Computed values

RbBe₄As₃ [P4/mmm] / BEEF-vdW / directional harmonic mean hole mass ⟨1/m_h*⟩⁻¹: 0.268 m₀ / G_H: 30.97 GPa / Young's modulus (Voigt–Reuss–Hill average): 75.66 GPa / stiffness matrix element C11: 131.0 GPa / stiffness matrix element C12: 4.89 GPa
Y₃Ta₂N₅O₂ [I4/mmm] / DFT (PBEsol) / directional harmonic mean hole mass ⟨1/m_h*⟩⁻¹: 0.161 m₀
SiO₂ [P2₁/c] / SG4 (remark: doubtful) / directional harmonic mean hole mass ⟨1/m_h*⟩⁻¹: 2.806 m₀
ordered Sc₀.₆Al₀.₄N [I4̄m2], with the lattice vectors of Sc₃Ga₂N₅ / MGGAC / directional harmonic mean hole mass ⟨1/m_h*⟩⁻¹: 1.996 m₀
ordered Li₄Sn₀.₅Ge₀.₅O₄ [Amm2], [010]–[001] shear strain: +4.5% / mBJ / directional harmonic mean hole mass ⟨1/m_h*⟩⁻¹: 2.019 m₀
pyrite-type SnO₂, [110]–[001] shear strain: +2.25% / DFT (PBEsol) (remark: doubtful) / directional harmonic mean hole mass ⟨1/m_h*⟩⁻¹: 2.305 m₀
ordered AlAs₀.₃₇₅Sb₀.₆₂₅ [R3m] / r2SCAN meta-GGA / directional harmonic mean hole mass ⟨1/m_h*⟩⁻¹: 0.286 m₀
CaPb₂O₅ [C2/c] / BLYP (remark: doubtful) / directional harmonic mean hole mass ⟨1/m_h*⟩⁻¹: 1.503 m₀
La₃Au₃Sb₂AsH₃ [R3] / WC / directional harmonic mean hole mass ⟨1/m_h*⟩⁻¹: 0.205 m₀
tetragonal zircon BiVO4 [I41/amd], +1.2% biaxial strain in the (001) plane / r2SCAN meta-GGA / directional harmonic mean hole mass ⟨1/m_h*⟩⁻¹: 0.813 m₀ / energy difference ΔE with respect to the unstrained lattice: 2.125 meV/atom / mean in-plane stress σ_∥ (positive = tensile): 2.202 GPa
Ga₄AlBP₄Sb₂ [Cm] / DFT (PBEsol) / directional harmonic mean hole mass ⟨1/m_h*⟩⁻¹: 0.181 m₀
BaSiAs2O8 [C2/m] / DFT (PBEsol) (remark: doubtful) / directional harmonic mean hole mass ⟨1/m_h*⟩⁻¹: 2.240 m₀
GaBN₂ [P3m1], -2% equibiaxial strain in (0001) / WC / directional harmonic mean hole mass ⟨1/m_h*⟩⁻¹: 0.723 m₀
ordered MgSn₀.₅Si₀.₅As₂ [I4̄], (100) biaxial strain, ε_∥ = +2%, ε_⊥ = 0 / GLLB-SC / directional harmonic mean hole mass ⟨1/m_h*⟩⁻¹: 0.282 m₀
Li₂HgSnS₂Te₂ [P1] / r2SCAN meta-GGA / directional harmonic mean hole mass ⟨1/m_h*⟩⁻¹: 0.871 m₀ / ΔE vs. Fmm2 order: 38.44 meV/atom
BiTeF [P3m1] / rev-vdW-DF2 / directional harmonic mean hole mass ⟨1/m_h*⟩⁻¹: 0.414 m₀ / G_H: 15.71 GPa / Young's modulus (Voigt–Reuss–Hill average): 40.89 GPa / stiffness matrix element C11: 93.98 GPa / stiffness matrix element C12: 38.16 GPa
Li3VO4 [P2/c], on the lattice of Li3NbO4 / r2SCAN meta-GGA / directional harmonic mean hole mass ⟨1/m_h*⟩⁻¹: 1.657 m₀
ordered Sc₀.₂₅Ga₀.₅Al₀.₂₅N [Pm] / DFT (PBEsol) (remark: doubtful) / directional harmonic mean hole mass ⟨1/m_h*⟩⁻¹: 0.631 m₀
AlN [Fm-3m], +1.5% uniaxial strain along [001] / DFT (PBEsol) / directional harmonic mean hole mass ⟨1/m_h*⟩⁻¹: 0.611 m₀ / energy difference ΔE with respect to the unstrained lattice: 2.057 meV/atom / uniaxial normal stress (compression negative): 5.192 GPa
In₂AlP₂As [P3m1], -1.6% equibiaxial strain in (0001) / LAK / directional harmonic mean hole mass ⟨1/m_h*⟩⁻¹: 0.278 m₀
Zn2Sb2O7 [C2/m], +2.4% uniaxial strain along [001], other dimensions held / DFT (PBEsol) / directional harmonic mean hole mass ⟨1/m_h*⟩⁻¹: 2.752 m₀ / energy difference ΔE with respect to the unstrained lattice: 1.495 meV/atom / uniaxial normal stress (compression negative): 1.732 GPa
Al4GaNP4 [Imm2], +1% uniaxial strain along [001] / r2SCAN meta-GGA / directional harmonic mean hole mass ⟨1/m_h*⟩⁻¹: 0.439 m₀ / energy difference ΔE with respect to the unstrained lattice: 0.539 meV/atom / uniaxial normal stress (compression negative): 0.983 GPa
B₆As₅Sb [Cm], +1% equibiaxial strain in (001) / SCAN+rVV10 / directional harmonic mean hole mass ⟨1/m_h*⟩⁻¹: 0.230 m₀
C₂H₁₂Ga₂N₂ [P2₁/c], at 2 GPa / vdW-DF-C09 (remark: doubtful) / directional harmonic mean hole mass ⟨1/m_h*⟩⁻¹: 1.800 m₀
SrY₂Se₄ [P2/m] / TASK / directional harmonic mean hole mass ⟨1/m_h*⟩⁻¹: 0.700 m₀
K₃SbO₄ [P4̄3n] / DFT-LDA (remark: doubtful) / directional harmonic mean hole mass ⟨1/m_h*⟩⁻¹: 8.001 m₀
InN [R3m] / MVS / directional harmonic mean hole mass ⟨1/m_h*⟩⁻¹: 0.117 m₀
C₆H₄BClF₃PO₂ [C2/c] / r²SCAN+D3(BJ)-ATM (remark: doubtful) / directional harmonic mean hole mass ⟨1/m_h*⟩⁻¹: 7.138 m₀
Ba₂ScBiHf₂O₉ [Cmmm] / r2SCAN meta-GGA (remark: doubtful) / directional harmonic mean hole mass ⟨1/m_h*⟩⁻¹: 1.656 m₀
BaBi₂O₄ [Fd3̄m], with the lattice vectors of BaLu₂O₄ / TASK / directional harmonic mean hole mass ⟨1/m_h*⟩⁻¹: 2.131 m₀
ordered W₀.₅Mo₀.₅Se₀.₇₅Te₁.₂₅ [Cm], at 2 GPa / mTASK / directional harmonic mean hole mass ⟨1/m_h*⟩⁻¹: 1.009 m₀
PbLa2O4 [Cmcm] / TASK / directional harmonic mean hole mass ⟨1/m_h*⟩⁻¹: 1.212 m₀